Calculated properties

r2SCAN gives Pd5Te6 (P-31m, no. 162) a mass per unit volume of 8.54 g/cm^3, a decomposition energy (negative if stable) of 28 meV per atom, a cohesive energy Ec of 3.44 eV per atom and a DOS at the Fermi level of 0.57 per eV per atom.

r2SCAN predicts that TaRu3 (Pm-3m) has a ΔHf of -0.20 eV per atom.

r2SCAN predicts that the (0001) surface of Sc5Zr2Ta3Os10 (R3m) has a surface energy γ of 2.74 J m-2.

r2SCAN predicts that the (010) facet of ZrSc2N (Immm, no. 71) has a WF of 2.92 eV.

r2SCAN gives Pt3Th (Pm-3m, no. 221) a bulk modulus B0 of 188 GPa.

r2SCAN gives Fe3VB4 (P2_1/m, no. 11) a mass per unit volume of 6.51 g/cm^3, a decomposition energy (negative if stable) of 40 meV per atom, a cohesive energy Ec of 5.84 eV per atom and a DOS at the Fermi level of 0.42 per eV per atom.

r2SCAN gives β-NiS a mass per unit volume of 5.43 g/cm^3, a decomposition energy (negative if stable) of 32 meV per atom, a cohesive energy Ec of 4.26 eV per atom and a DOS at the Fermi level of 0.38 per eV per atom. In the lab, it shows a density of 5.25 g/cm³ (millerite) and a cohesive energy of 4.12 eV per atom (millerite).

r2SCAN+rVV10 gives SnSrSe2 (P4/mmm, no. 123) a mean atomic volume of 28.8 A^3/atom.

r2SCAN+rVV10 predicts that TcAs23Te24Se23Br (P1) has a maximum local moment m_max of 1.37 μ_B and a saturation magnetization of 0.02 T.

r2SCAN gives MnCaSiH (P4/nmm, no. 129) a mass per unit volume of 3.28 g/cm^3, a cohesive energy Ec of 3.54 eV per atom and a DOS at the Fermi level of 0.239 per eV per atom.

r2SCAN+U predicts that CoLa2LiO6 (R-3, no. 148) has a mass per unit volume of 6.54 g/cm^3 and a decomposition energy (negative if stable) of 46 meV per atom.

r2SCAN gives CaGd2MgAlSi3O11N (F222) (remark: the magnetic order is undecided) a maximum local moment m_max of 6.88 μ_B, a saturation magnetization of 0.00 T and a magnetic energy difference ΔE = E_other − EFM (lowest-energy other order) of 0.0 meV per magnetic atom.

r2SCAN+rVV10 gives In31AuP31I (R3m, no. 160) a mean atomic volume of 25.7 A^3/atom.

r2SCAN gives MgSb2S4 (Pnma, no. 62) a mean atomic volume of 23.4 A^3/atom.

HSE06 predicts that Al16CuLi15O32 (P3m1, no. 156) has a mean atomic volume of 8.2 A^3/atom.

r2SCAN gives Y3Ag2NaF12 (P3, no. 143) a mean atomic volume of 12.5 A^3/atom.